Ba8Pt3As [R-3m] by r2SCAN+rVV10 => layer thickness between outermost atomic planes 3.33 Å, strain ε of the layer when freed from the bulk 0.6 %, center-to-center distance between adjacent layers in the bulk 7.50 Å, shortest interlayer contact 4.93 Å
Dy2O3 [Ia-3], Hf on Dy's site, site 24d at 0.28 0 0.25, in the growth that favours it most by r2SCAN with HSE06 band edges => energy of formation for net charge +1 with the electron chemical potential at the VBM -4.46 eV
Sc5SbSe5(001) [C2/m], terminated by Sc over Se by r²SCAN => electron work function 2.7 eV
Nd2Ni2In(110) [P4/mbm], terminated by half a plane of In over Nd by r²SCAN => average surface stress (fxx + fyy)/2 (positive in tension) 0.8 N/m
Sc3SeS2(010) [Immm], terminated by Sc3SeS2 over Sc3SeS2 by r²SCAN => outward displacement of the outermost Se atoms relative to the slab centre 0.32 Å, outward displacement of the outermost S atoms relative to the slab centre 0.14 Å
Sr7GeN6 [Pbcn] by r2SCAN with HSE06 band edges => p-type doping limit above the VBM 0.82 eV, n-type pinning energy below the conduction band minimum -0.43 eV
K2TiF5(001) [Pnma], terminated by K over 2 F, K and 2 F, from the bulk band edges by HSE06 => ionisation energy 3.6 eV
In2SiGeO7 [C2/m], disordered solid solution by r²SCAN => avg. NN spacing (Si–O) 1.63 Å, avg. NN spacing (Ge–O) 1.74 Å
Cu2AlBSe4 [I-4], substitutional Mg impurity at the Al site by r2SCAN with HSE06 band edges => (0/−) level relative to the valence band maximum 0.10 eV, (0/−) level's depth below the conduction band minimum 2.54 eV
Ca3Al3SbSi2O14 [P321], neutral Al vacancy, aluminum chemical potential at its upper limit by r²SCAN => formation energy before relaxation 14.10 eV, net magnetic moment change Δμ 1 μ_B
NiPdF6 [R-3] by r2SCAN+U => energy above the ground-state hull 0.0 meV atom⁻¹, crystal density 4.94 g/cc
AlSnSbO6 [P-31c], Sn-on-Sb antisite defect by r2SCAN with HSE06 band edges (remark: further charges may be stable) => (0/−) level relative to the valence band maximum 1.38 eV, (0/−) level's depth below the conduction band minimum 2.18 eV